Simulation summary

B1 PbTe, (110) surface, t_film = 9.1 Å
functional: DFT (LDA)
VBM depth below vacuum: 4.94 eV
experimental value: PbTe (Fm-3m): ionisation energy = 4.9 eV (photoemission threshold)

2H-WSSe, 2D form, layer count 3
functional: PBE+D3(BJ)
remark: doubtful
VBM depth below vacuum: 3.67 eV